Ag substituting for Al at the Σ3 (112)[1-10] symmetric tilt grain boundary in CsCl-type RhAl, substituting for Al 1.3 Å from the boundary plane, one solute atom per 0.87 nm² / DFT (r2SCAN) (remark: not checked against measurements) / energy of the segregated solute minus that of the solute on a substitutional site in bulk RhAl -0.42 eV